Formula & Space group & Case & Functional & Remark & Result \\
\hline
initially bare rutile SnO2(110), after adsorbing 1.6 H per nm² & - & 1.29 nm² cell & r2SCAN+rVV10 & electrons probably enter the slab's conduction band, so it's sensitive to the cell and method; from a provisional projection; sensitive to the slab's thickness & average H–O ICOHP of added H bonded to 1 O -9.21 eV; average covalent bond order ICOBI between H and O for newly added H bonded to 1 O 0.80 \\
interstitial H near the interface of SiO2 on relaxed Si0.75Ge0.25(001) & - & 0.2 Å inside the Si$_{0.75}$Ge$_{0.25}$ from interface no. 1, bonded to 2 Si for the +1 charge state, to 1 Si for the -1 charge state & HSE & one site in one model; a metastable level; this method missed its lab check & (+1/0) charge transition level above the VBM of Si$_{0.75}$Ge$_{0.25}$ 0.90 eV; E$_{c}$ − E(+1/0), Si$_{0.75}$Ge$_{0.25}$ 0.11 eV; thermodynamic transition level ε(+1/0) relative to the valence band maximum of amorphous SiO$_{2}$ 5.05 eV; depth of the (+1/0) defect level below the conduction band edge of amorphous SiO$_{2}$ 2.42 eV \\
reaction (MeCp)* → cyclo[C(CH2)CHCHCHCH]* + H* on Al-terminated D023-ZrAl3(110) & - & - & rev-vdW-DF2 & not checked against measurements & reaction energy relative to isolated adsorbed species, without coadsorbate interactions 0.30 eV \\
the gas-phase abstraction WBr5 + SiCl3 → WBr4 + SiBrCl3 & - & - & CCSD(T)//ωB97X-D3(BJ) & the same calculation in ωB97M-V missed its lab check on transition metals' reaction enthalpies; strong spin-orbit coupling is left out & molar reaction enthalpy Δ$_{r}$H at T = 298 K -198.7 kJ mol⁻¹ \\
zinc-blende gallium(III) antimonide & No. 216 & hydrogen–gallium complex (H$_{i}$–Ga$_{Sb}$), defect charge of -1 & r²SCAN & - & net Bader charge of one gallium atom located 0.9 Å from the centre of the defect 0.20 e; net Bader charge of one gallium atom located 2.5 Å from the centre of the defect 0.46 e; Ga Bader charge (mean of 3 atoms, 2.7 Å from defect centre) 0.21 e; Sb Bader charge (mean of 3 atoms, 4.0 Å from defect centre) -0.32 e; Sb Bader charge (mean of 2 atoms, 4.3 Å from defect centre) -0.32 e; Sb Bader charge (mean of 2 atoms, 4.4 Å from defect centre) -0.32 e \\
Ni_ads on free-standing monolayer puckered SnS & - & - & r2SCAN+rVV10 & the same atoms are lower as another defect; such values missed their lab check & (1+/0) thermodynamic transition level above the valence band edge 0.50 eV; (1+/0) thermodynamic transition level below the conduction band edge 1.36 eV; ε(+1/0) vs. vacuum -4.45 eV \\
NaCl-type ZnO with 25% Na and 25% Y substitution on the cation sublattice & - & zero pressure, one Zn$_{24}$Na$_{12}$Y$_{12}$O$_{48}$ SQS & r2SCAN+rVV10 & - & ECN of O 5.0; mean O bond length 2.192 Å \\
GaSb (F-43m) with 6.25% of the Ga atoms replaced by Be (1.1×10²¹ cm⁻³) & - & periodic dopant array, charge state q = 0, cell fixed to the undoped r2SCAN+rVV10 lattice, no SOC & LAK on r2SCAN geometries & the same calculation in HSE06 missed its lab check & calculated shift in band-gap energy when the undoped host is given as many holes, balanced by a uniform negative background charge -0.010 eV; optical band gap widening (undoped host, same hole concentration, jellium background) 0.694 eV; hole optical mass in the jellium-doped pure host at equal carrier density 0.356 mₑ; bare plasma frequency ω$_{p}$ of the pristine host at equal hole density in a uniform neutralising background 2.06 eV \\
fluorinated monoclinic ZrO2(-111), with 18.0 F per nm² & - & ligand transfer F* + AlCl2(CH3) → Cl* + AlFCl(CH3), which hands Cl to a top Zr atom (originally bonded to 5 F and 3 O), 1.33 nm² cell & transition-state theory on ωB97M-V//r2SCAN+rVV10 & r2SCAN+rVV10 missed its lab check on barriers; a higher saddle may lie on the way; the barrier may be largely the molecule's release from another site; the products lie above the transition state; the starting site has a lower form; the surface is metastable, as it has a lower form & log10 k$_{ads}$→TS (s⁻¹) at 150 °C, adsorbed state as reactant 6.0; log10 k$_{ads}$→TS (s⁻¹) at 250 °C, adsorbed state as reactant 7.2; log10 k$_{ads}$→TS (s⁻¹) at 350 °C, adsorbed state as reactant 8.0 \\
reaction Sc(acac)3* → Sc(CH3C(O)CHC(CH2)O)(acac)2* + H* on Al/Sc-terminated Al3Sc(111) precovered with 15.3 Al per nm² & - & 2.03 nm² cell, acac: acetylacetonate & r2SCAN+rVV10//rev-vdW-DF2 & the same calculation in rev-vdW-DF2 missed its lab check on clean surfaces' barriers; the surface itself rearranges; the layer rearranges into a higher form than its reference, and a lower one may exist & apparent activation barrier, referenced to the gas-phase reactant -0.94 eV \\
cubic carbon (C) & No. 227 & substitutional cobalt dopant, charge -2, spin 3/2, about Td symmetry, nucleus: C with 4 C at 1.52 to 1.54 Å, 5.06 Å from the atom with the most spin, mean of 12 alike & HSE & - & isotropic ¹³C hyperfine coupling constant 0.74 MHz; ¹³C anisotropic hyperfine parameter b (A∥ = a + 2b) 0.23 MHz; integrated spin magnetization in the atom's Voronoi volume 0.003 electrons; p contribution to the site's PAW-sphere spin magnetisation 0.002 electrons \\
Ni3Al & Pm-3m & He trapped at a vacancy of Ni, He next to 4 Al and 8 Ni & RPBE on rescaled r2SCAN geometries & not checked against measurements; run without spin, though r2SCAN would give the crystal moments & E$_{b}$ of interstitial He to the vacancy (no ZPE, E$_{b}$ > 0 for attraction) 2.31 eV; vacancy trap binding energy for the helium interstitial (attraction positive, r2SCAN ZPVE included) 2.29 eV \\
amorphous indium gallium oxide with an atomic In:Ga ratio of 3:1 & - & O vacancy with one H 3.9 Å away (charge 0; as H on metal; the missing O was bonded to 1 In and 2 Ga; the metals nearest to the vacant site are Ga at 1.4 Å, In at 2.2 Å, In at 2.5 Å, In at 2.6 Å and In at 3.6 Å) & r²SCAN & not checked against measurements; a learned potential made the glass; this form is never the stable one in HSE06 & standard deviation of the full EPR spectrum due to In, Ga and H hyperfine splittings 70.5 mT; second-moment width √M$_{2}$ of the full In, Ga and H ESR hyperfine envelope omitting the nucleus with the largest share of M$_{2}$ 52.7 mT; spin participation number divided by the number of atoms in the cell (N ≈ 180) 0.053 \\
cristobalite-like germanium(IV) selenide & No. 122 & substitutional barium on the germanium site & r2SCAN+rVV10 & this charge state isn't settled & local magnetic moment on the Ba atom in charge state +1, within its PAW sphere 0.01 μ_B \\
amorphous In-Zn oxide (In:Zn = 2:1) & - & O atom (bonded to 3 In and 1 Zn; 3.57 Å from the defect) (the lower in shift of 2 such) at an O vacancy (charge +2; the missing O was bonded to 3 In; nearest metals In at 2.0 Å, In at 2.5 Å, In at 3.4 Å, In at 3.5 Å and In at 3.7 Å) & r²SCAN & not checked against measurements; a learned potential made the glass; without the cell's charged background, about 0.2 eV higher per unit of positive charge; with the core hole its sign may differ & O 1s binding energy shift without final-state effects, relative to the O average in the defect-free film -0.02 eV; O 1s binding energy shift in the initial-state approximation, relative to the same atom without the defect 0.24 eV \\
alpha-quartz silicon(IV) oxide & No. 154 & zirconium–carbon complex (Zr$_{Si}$–C$_{Si}$), charge state -1, total spin 1/2, approximate point group C1 & HSE & a lower, rearranged state exists & net unpaired spin on all carbon atoms combined 0.65 electrons; net unpaired spin on all oxygen atoms combined 0.31 electrons; net unpaired spin on all silicon atoms combined 0.01 electrons; net unpaired spin on all zirconium atoms combined 0.03 electrons \\